DFT results

Formula, Symmetry, System, Theory, Result, experimental value
L12 Ni3Fe, -, -, GGA-PBEsol, magnetization M 1.22 μB per atom, "saturation moment per atom 1.2 μB (Cu3Au type, ordered, approximate)"
ordered ZrSi0.5Ge0.5, Pmn2_1, -2% (001) biaxial strain, PET-OMat-S (machine-learned potential), strain-induced change in total energy 12.67 meV per atom; average of the two in-plane principal stresses (tension taken as positive) -5.729 GPa, -
ordered Na0.5Li0.5NbO2, P-3m1, -, GGA-PBE, Debye temperature (elastic) 635.1 K, -
Ge3Si3N8, P-6, -1.5% biaxial strain in the (0001) plane, GGA-PBEsol, perpendicular strain ε_⊥ along the (0001) normal 0.716 %, -